Simulation summary

* Ti3PdC (Cmcm): r²SCAN states at the Fermi level 0.58 per eV per atom
* MoPt14Zn (P4/mmm): r²SCAN states at the Fermi level 1.00 per eV per atom
* Mn2Fe4Ge2C (Fmmm): r²SCAN states at the Fermi level 0.40 per eV per atom
* NdOs2Si2 (I4/mmm): r²SCAN states at the Fermi level 0.47 per eV per atom
* NbPtAuZn (P4mm): r²SCAN states at the Fermi level 0.49 per eV per atom
* CoMn5Se12 (C2/m): r²SCAN+rVV10 states at the Fermi level 0.28 per eV per atom
* Nb6VRu (I4/mmm): r²SCAN states at the Fermi level 0.77 per eV per atom
* Zr2BiS (R3m): r²SCAN states at the Fermi level 0.59 per eV per atom
* Ba2AuZrTe5 (Cmc21): r²SCAN+rVV10 states at the Fermi level 0.39 per eV per atom
* Ti8SnBi2 (C2/m): r²SCAN states at the Fermi level 0.56 per eV per atom
* PdCu4Ga4 (I4/mmm): r²SCAN states at the Fermi level 0.25 per eV per atom
* Mg2AuIn2 (I4/mmm): r²SCAN states at the Fermi level 0.35 per eV per atom
* SmMn2Ge2 (I4/mmm): r²SCAN states at the Fermi level 0.47 per eV per atom
* Mn2RuIr6 (P-1): r²SCAN states at the Fermi level 0.93 per eV per atom
* LuNiH4 (Cmcm): r²SCAN states at the Fermi level 0.13 per eV per atom
* ScZrAg (C2/m): r²SCAN states at the Fermi level 0.62 per eV per atom
* Sr2BiTe (Cmcm): r²SCAN+rVV10 states at the Fermi level 0.47 per eV per atom
* ScMgIn (P63/mmc): r²SCAN states at the Fermi level 0.20 per eV per atom
* NdAu2In4 (Pnma): r²SCAN states at the Fermi level 0.27 per eV per atom
* FeTaTe2 (P21/c): r²SCAN+rVV10 states at the Fermi level 0.21 per eV per atom
* NbCoZn2 (F-43m): r²SCAN states at the Fermi level 0.095 per eV per atom
* Sc3Hg4Cd (R-3m): r²SCAN states at the Fermi level 0.53 per eV per atom
* Sc2RhPdAl4 (Amm2): r²SCAN states at the Fermi level 0.57 per eV per atom
* Zr3IrGa5 (P-62m): r²SCAN states at the Fermi level 0.33 per eV per atom